- Na2O [Fm-3m], +2.4% uniaxial strain along [111]: PET-OMat-S+D3(BJ) (machine-learned potential) energy relative to the unstrained cell 1.606 meV/atom, uniaxial stress, positive in tension 1.560 GPa